Calculated properties

According to HSE, tetragonal Nb3IrPt2(110) surface (P4/mmm) (d_slab = 4.0 Å) has a work function φ of 4.27 eV.

According to HSE, orthorhombic La2PdPtPAsO2 (Pmm2) (remark: doubtful: it includes the strain energy of another functional's geometry) has a mixing enthalpy with respect to P4mm La2Pd2PAsO2 and P4mm La2Pt2PAsO2 of -11.13 meV per atom.

According to PBE0-1/3, V_S[0] (4-fold site) in monoclinic Pb4S2SeTe (C2) (supercell of 32 atoms) has a computed largest spacing between adjacent energy levels near the Fermi level of 1.141 eV and a computed energy separation between the highest filled and lowest empty states of 1.141 eV.

At the HISS level, Sc5ZrAu4 (P4/mmm) shows a N(E) within ~0.2 eV of EF of 0.535 states/eV per atom.

At the r2SCAN+rVV10 level, cubic CoNiAs (F-43m) shows a mean atomic volume of 12.8 Å3/atom.

At the DD-PBE0 level, F_i[0] in hexagonal rubidium nickel tribromide (P63/mmc) (supercell of 30 atoms) (remark: not the ground state) shows a net spin magnetic moment per cell of 11 μ_B.

At the HSE level, P_Se in monoclinic Cd6S5Se (P2/m) (on 1 of 4 sublattice sites) shows a computed largest spacing between adjacent energy levels near the Fermi level of 0.378 eV and a computed energy separation between the highest filled and lowest empty states of 0.000 eV.

At the r²SCAN level, Zn_Ga (next to 2 N) in orthorhombic Ga4NAs3 (Amm2) (on 1 of 16 sublattice sites) shows a substitutional energy of 0.05 eV.

At the r²SCAN level, the (110) surface of TiRh8 (I4/mmm) (22.8 Å film) shows a work function φ of 4.82 eV.

At the r²SCAN level, Heusler MnFe2Al (Fm-3m) (remark: not the ground state) shows a N(E) within ~0.4 eV of EF of 0.833 states/eV per atom, a spin polarisation near the Fermi level of -43.81 % and a largest atomic spin magnetic moment of 2.626 μ_B.

At the PBEsol+DMFT level, rhombohedral TaNbV2O6 (R3) shows a max. long-lived d moment (PM state) of 2.294 μ_B and a largest unscreened (instantaneous) d-shell local moment of 2.554 μ_B.

According to HISS, the (010) surface of LaCu2F6 (C2/m) (6.1 Å film) has a largest atomic spin magnetic moment of 0.864 μ_B.

At the PBE0-1/3 level, tetragonal Zn2PBr (I-42d) shows a computed electronic band gap of 3.96 eV.

At the r2SCAN+D3(BJ) level, W2S3Te (R3m) shows a lattice parameter along the a axis of 3.254 Å, a c-axis lattice parameter of 38.56 Å, a ρ of 8.332 g/cc, a mean nearest-neighbor separation of 2.464 Å and a mean bond length at the Te site for 3-fold coordination of 2.698 Å.

According to RS-DDH, MgB4 (Pnma) has a computed largest spacing between adjacent energy levels near the Fermi level of 0.740 eV and a computed energy separation between the highest filled and lowest empty states of 0.740 eV.

At the r²SCAN level, orthorhombic Ca2Pt2Sn(100) surface (Immm) (d_slab = 6.7 Å) (remark: doubtful) shows a N(E) within ~0.2 eV of EF of 0.553 states/eV per atom.

At the SevenNet-0 (machine-learned potential) level, monoclinic Ni6CuAgSnPb11 (Pm) shows a transverse elastic wave velocity in the polycrystal of 1.297 km/s and a Debye characteristic temperature from elastic data of 153.8 K.

At the SevenNet-l3i5+D3(BJ) (machine-learned potential) level, monoclinic MgZn5STe5 (Pm) shows a mean atomic volume of 27.4 Å3/atom.

According to GGA-PBEsol, V_Cd[0] (site 4 of 6) in trigonal Cd6STe5 (P3m1) (36-atom supercell, elemental reference states) has a formation energy of 2.34 eV.

According to GGA-PBEsol, Cr_Pt[0] (site 2 of 4) in tetragonal Nb2CrPt9 (P4/mmm) (24-atom supercell, elemental reference states) has a formation energy of 0.89 eV.

According to GGA-PBEsol, V_Fe[0] in monoclinic MnFe2Co3Ni6 (P2/m) (supercell of 24 atoms) has a mean outward displacement of first-shell atoms from the defect site of -0.030 Å and a max. displacement of host atoms of 0.057 Å.

According to PET-MAD-S 1.6 (machine-learned potential), rhombohedral ScInTe2 (R-3m) has an elastic stiffness c44 of 32.25 GPa, a ν_VRH of 0.214, an aggregate compressional wave velocity VP of 3.460 km/s, a transverse elastic wave velocity in the polycrystal of 2.088 km/s and a Debye characteristic temperature from elastic data of 220.4 K.

According to r²SCAN, orthorhombic iridium tetrafluoride(010) surface (Fdd2) (d_slab = 16.7 Å) has an ionization potential of 7.44 eV.

According to GGA-PBEsol, Cl substituting for F (site 4 of 5) in NaZr2VF11 (C2/m) (1 in 22) has a net spin magnetic moment per cell of 6 μ_B and a largest atomic spin magnetic moment of 2.297 μ_B.